[r²SCAN+rVV10] a 4-atom Cu cluster on Ru(0001), unreacted with the surface (remark: this method missed its lab check; the program warned about an electronic state): energy of the heaped or upright form less the flat-lying form = 1.08 eV
[DD-PBE0] one H atom captured in an O vacancy in a-InGaZnO_x (In:Ga:Zn = 5:1:3), average over sites (remark: a learned potential made the glass; not checked against measurements): reaction energy per H atom for vacancy filling by H2 gas (negative if favourable), vacancy charge 0 empty and +1 filled, EF at the conduction band minimum = -0.28 eV, reaction energy per H atom for vacancy filling by H2 gas (negative if favourable), vacancy charge +2 empty and +1 filled, EF at the conduction band minimum = -0.46 eV
[rev-vdW-DF2//r²SCAN+rVV10] Cl-terminated Si(100)-(2×1) (one Cl per dimer atom), etch step (*Ge)(*Si)SiCl2 + HCl(g) → (*Ge)SiCl3 + *SiH (HCl breaking the Si-Si back bond; once the site has reacted with 1 Cl2; Ge in place of one of the site's Si neighbours), cell area 1.18 nm² (remark: not checked against measurements; includes the strain of a crowded layer): energy of adsorption before reaction (negative = favourable) = -0.16 eV, ΔE_rxn from isolated reactants to product = -0.21 eV
[r²SCAN+rVV10] non-crystalline SiO2 with 4.1 surface OH groups per square nanometer, reaction O-H* + HfCp(OMe)3 → O-Hf(C5H5)(OMe)2* + MeOH (HfCp(OMe)3 = (cyclopentadienyl)trimethoxohafnium) at a full inhibitor layer of (dimethylamino)trimethylsilane (bound by SiMe3(NMe2) + H* → SiC3H9* + C2H7N; 2.8 per nm²), surface cell area 1.45 nm² (remark: one patch of a glass that a learned potential made; the slab has a lower form): Bader partial charge on the reacting H atom in the transition-state structure = 0.64 e, Bader partial charge on the reacting Hf atom in the transition-state structure = 2.54 e
[optB88-vdW//rev-vdW-DF2] the reaction CH3OH* + Cl* → CH3O* + HCl* on Rh(111) precovered with 6.0 Cl per nm², 1.01 nm² cell (remark: not checked against measurements): energy of reaction with all species adsorbed separately = 1.09 eV
[r²SCAN+rVV10] (-111)-oriented monoclinic HfO2 after surface hydroxylation (2.3 × 10¹⁴ terminal and 2.3 × 10¹⁴ bridging OH groups/cm²), Hf atom (in C6H18HfN3O3; bonded to 3 N and O, and to 2 O of the surface) of the adsorbed product of the step O-Hf(NMe2)3* + O3 → O-Hf(NMe2)2(NMeCH2-OOOH)* (earlier: Hf(NMe2)4 binds at O-H and loses NMe2 as HNMe2), adsorbate coverage of 0.76 per nm² (remark: the product may have lower forms): distance from Hf to its nearest bonded N neighbour = 2.05 angstrom, maximum Hf–N bond length = 2.25 angstrom, hafnium–oxygen bond length = 2.36 angstrom, minimum adsorbate–substrate bond length d(Hf–O) = 1.94 angstrom, longest Hf–O bond length to the surface = 2.22 angstrom, height along the surface normal, measured from the adsorbate-free slab's topmost heavy atom = 0.9 angstrom
[DD-PBE0] oxygen vacancy in amorphous In–Ga–Zn–O (In:Ga:Zn = 2:1:2), 161-atom model no. 6, EF = E_CBM, chemical potential from ½O2 (remark: a learned potential made the glass; not checked against measurements): formation energy E^f[X^q] of the lowest-energy site, q = +2 = 2.43 eV, formation energy E^f[X^q] of the lowest-energy site, q = 0 = 2.51 eV
[rev-vdW-DF2] C* on Al-terminated Al3Ti(110) (* = surface-bound atom) (remark: this method missed its lab check): E_f (vs. CH4(g), H2(g)) = 2.13 eV